## GeO$_2$ film on the Ge(111) substrate, model's 26 Ge atoms bonded to four O in the amorphous GeO2 in a stack
PBEsol on HSE06 geometries results
remark: atoms' shifts narrowly missed their lab check; one small model of the interface; includes this model's interface dipole
mean initial-state Ge 2p binding energy shift relative to the average in the Ge interior: 0.14 eV
minimum Ge 2p binding-energy shift in the initial-state approximation, referenced to the mean line inside the germanium: -0.13 eV
highest initial-state germanium 2p binding energy minus the corresponding mean inside the Ge: 0.40 eV

## SiO$_2$/Si$_{0.75}$Ge$_{0.25}$(110) system with the in-plane lattice parameter fixed to that of Si, model's 12 Ge atoms bonded to four Si in the Si0.75Ge0.25 in a stack
PBEsol on HSE06 geometries results
remark: atoms' shifts narrowly missed their lab check; one small model of the interface
average initial-state binding-energy shift ΔE$_B$ of the Ge 2p level from its mean in the interior of the Si$_{0.75}$Ge$_{0.25}$: -0.04 eV
minimum initial-state Ge 2p core-level shift relative to the mean line inside the Si$_{0.75}$Ge$_{0.25}$: -0.16 eV
maximum initial-state Ge 2p binding energy with the mean line inside the Si$_{0.75}$Ge$_{0.25}$ taken as zero: 0.13 eV